Computed values

| crystal | space group | method | volume per atom [Å3/atom] |
|---|---|---|---|
| La3MgBi5 | P63/mcm | r2SCAN+rVV10 | 30.2 |